r2SCAN+rVV10 shifted to the HSE06 gap run on triclinic InTlP₂S₆ [P1̄] finished: index of refraction at 589 nm along a principal axis tilted 23° from b = 2.47, real part of the refractive index at 589 nm with the electric field 11° off the a axis = 2.72, refractive index at 589 nm at 30° to the c axis = 2.80
r2SCAN+rVV10 shifted to the HSE06 gap run on C8H17N3O4S2 [P21] finished: refractive index n_b at 589 nm = 1.61, real part of the refractive index at 589 nm with the electric field 3° off the a axis = 1.65, refractive index approximately perpendicular to (001) at a wavelength of 589 nm = 1.67
r2SCAN+rVV10 shifted to the HSE06 gap run on C15H9NO3 [P21] finished: 589 nm index of refraction with vibration direction approximately normal to (100) = 1.64, refractive index n_b at 589 nm = 2.08, refractive index at 589 nm at 5° to the c axis = 2.41
r2SCAN+rVV10 shifted to the HSE06 gap run on tetragonal HgRb₃Cl₅ [I4/mcm] finished: refractive index for 589 nm light polarised normal to the c axis = 1.72, real part of the refractive index for E ∥ c at 589 nm = 1.74
r2SCAN+U shifted to the HSE06 gap run on triclinic MnPrGeO₅ [P1̄] finished: real part of the refractive index at 589 nm with the electric field 34° off the a axis = 1.93, index of refraction at 589 nm along a principal axis tilted 19° from b = 2.02, real part of the refractive index for E ∥ c at 589 nm = 2.14
r2SCAN+rVV10 shifted to the HSE06 gap run on triclinic C₁₅H₁₄BrN₃O₂S [P1̄] finished: index of refraction at 589 nm along a principal axis tilted 39° from b = 1.68, real part of the refractive index at 589 nm with the electric field 35° off the a axis = 1.98, refractive index at 589 nm at 32° to the c axis = 2.33
r2SCAN shifted to the HSE06 gap+SOC run on PbBiO2I [I4mm] finished: refractive index for 589 nm light polarised normal to the c axis = 3.01, real part of the refractive index for E ∥ c at 589 nm = 2.69
r2SCAN shifted to the HSE06 gap run on monoclinic OsCuBaO₆ [C2] finished: real part of the refractive index at 589 nm with the electric field 19° off the a axis = 2.03, refractive index at 589 nm at 23° to the c axis = 2.51, refractive index n_b at 589 nm = 3.08
r2SCAN+rVV10 shifted to the HSE06 gap run on monoclinic ScCuSrTe₃ [P2₁/m] finished: real part of the refractive index at 589 nm with the electric field 37° off the a axis = 3.22, refractive index n_b at 589 nm = 3.77, refractive index at 589 nm at 51° to the c axis = 4.19
r2SCAN shifted to the HSE06 gap run on monoclinic Cm₅Tc₂O₁₂ [C2/m] finished: refractive index n_b at 589 nm = 1.99, refractive index at 589 nm at 22° to the c axis = 2.39, real part of the refractive index at 589 nm with the electric field 39° off the a axis = 2.51
r2SCAN shifted to the HSE06 gap run on Ag2CO3 [P31c] finished: refractive index for 589 nm light polarised normal to the c axis = 2.10, real part of the refractive index for E ∥ c at 589 nm = 1.92
r2SCAN shifted to the HSE06 gap run on BaNb2O6 [P4/m] finished: refractive index for 589 nm light polarised normal to the c axis = 2.27, real part of the refractive index for E ∥ c at 589 nm = 2.38
r2SCAN shifted to the HSE06 gap run on monoclinic Zr₂LiNa₃S₆ [C2/m] finished: refractive index along c* at a wavelength of 589 nm = 2.48, refractive index n_b at 589 nm = 2.72, refractive index n along [100] at λ = 589 nm = 2.73
r2SCAN shifted to the HSE06 gap run on orthorhombic RuLi₂TeO₆ [Pnn2] finished: refractive index n along [100] at λ = 589 nm = 2.11, refractive index n_b at 589 nm = 3.06, real part of the refractive index for E ∥ c at 589 nm = 2.63
r2SCAN shifted to the HSE06 gap run on rhombohedral PuSrLi₂O₆ [R3̄] finished: refractive index for 589 nm light polarised normal to the c axis = 2.27, real part of the refractive index for E ∥ c at 589 nm = 2.11
r2SCAN+rVV10 shifted to the HSE06 gap run on orthorhombic HgNa₂Te₂ [Ibam] finished: refractive index n along [100] at λ = 589 nm = 3.33, refractive index n_b at 589 nm = 3.52, real part of the refractive index for E ∥ c at 589 nm = 3.73
r2SCAN shifted to the HSE06 gap run on γ-BeLi₂SiO₄ finished: refractive index n along [100] at λ = 589 nm = 1.61, refractive index n_b at 589 nm = 1.61, real part of the refractive index for E ∥ c at 589 nm = 1.60; vs lab value: BeLi2SiO4 (Pc): refractive index = 1.633 (at 589 nm, greatest principal value); BeLi2SiO4 (liberite, Pc): refractive index = 1.633 (at 589 nm, middle principal value)
r2SCAN+rVV10 shifted to the HSE06 gap run on triclinic C₁₅H₁₂Ag₂N₄O₆S [P1̄] finished: real part of the refractive index at 589 nm with the electric field 29° off the a axis = 1.65, refractive index at 589 nm at 14° to the c axis = 2.01, index of refraction at 589 nm along a principal axis tilted 28° from b = 2.04
r2SCAN+rVV10 shifted to the HSE06 gap run on CaGa2Br6 [R3] finished: refractive index for 589 nm light polarised normal to the c axis = 1.97, real part of the refractive index for E ∥ c at 589 nm = 1.94
r2SCAN+rVV10 shifted to the HSE06 gap run on hexagonal GdCsSeS [P6̄m2] finished: refractive index for 589 nm light polarised normal to the c axis = 2.42, real part of the refractive index for E ∥ c at 589 nm = 2.33
r2SCAN shifted to the HSE06 gap+SOC run on monoclinic PaRb₂F₇ [C2/c] finished: refractive index at 589 nm at 7° to the c axis = 1.54, refractive index n_b at 589 nm = 1.57, 589 nm index of refraction with vibration direction approximately normal to (100) = 1.57
r2SCAN shifted to the HSE06 gap run on rhombohedral Sc₃PdLi₃O₈ [R3̄m] finished: refractive index for 589 nm light polarised normal to the c axis = 2.20, real part of the refractive index for E ∥ c at 589 nm = 2.00
r2SCAN shifted to the HSE06 gap run on hexagonal Ru₂MgBa₃O₉ [P6₃/mmc] finished: refractive index for 589 nm light polarised normal to the c axis = 2.39, real part of the refractive index for E ∥ c at 589 nm = 2.69
r2SCAN+rVV10 shifted to the HSE06 gap run on triclinic C₂₂H₁₂Cl₂N₂O [P1̄] finished: refractive index at 589 nm at 42° to the c axis = 1.70, index of refraction at 589 nm along a principal axis tilted 36° from b = 2.13, real part of the refractive index at 589 nm with the electric field 23° off the a axis = 2.17
r2SCAN+U shifted to the HSE06 gap run on trigonal NiSbAsO₆ [P3̄1c] finished: refractive index for 589 nm light polarised normal to the c axis = 2.01, real part of the refractive index for E ∥ c at 589 nm = 1.93
r2SCAN+U shifted to the HSE06 gap run on trigonal Na₂UP₂O₈ [P3̄] finished: refractive index for 589 nm light polarised normal to the c axis = 1.62, real part of the refractive index for E ∥ c at 589 nm = 1.64
r2SCAN+rVV10 shifted to the HSE06 gap run on triclinic C₂₁H₁₆OS [P1̄] finished: real part of the refractive index at 589 nm with the electric field 32° off the a axis = 1.62, index of refraction at 589 nm along a principal axis tilted 55° from b = 1.95, refractive index at 589 nm at 23° to the c axis = 2.31
r2SCAN+U shifted to the HSE06 gap run on rhombohedral NiK₂P₂O₆ [R3̄m] finished: refractive index for 589 nm light polarised normal to the c axis = 1.74, real part of the refractive index for E ∥ c at 589 nm = 1.72
r2SCAN+U shifted to the HSE06 gap run on monoclinic Na₂CoV₂O₄F₆·2H₂O [P2₁/c] finished: refractive index at 589 nm at 3° to the c axis = 1.64, 589 nm index of refraction with vibration direction approximately normal to (100) = 1.84, refractive index n_b at 589 nm = 2.04
r2SCAN+U shifted to the HSE06 gap run on monoclinic NiBiO₃ [P2₁/m] finished: 589 nm index of refraction with vibration direction approximately normal to (100) = 2.26, refractive index n_b at 589 nm = 2.46, refractive index at 589 nm at 4° to the c axis = 2.60
r2SCAN shifted to the HSE06 gap run on tetragonal BeMgS₂ [I4̄2d] finished: refractive index for 589 nm light polarised normal to the c axis = 2.16, real part of the refractive index for E ∥ c at 589 nm = 2.15
r2SCAN+rVV10 shifted to the HSE06 gap run on monoclinic ordered BaTe₀.₅Se₂.₅ [Cm] finished: real part of the refractive index at 589 nm with the electric field 23° off the a axis = 2.85, refractive index n_b at 589 nm = 3.50, refractive index at 589 nm at 64° to the c axis = 2.53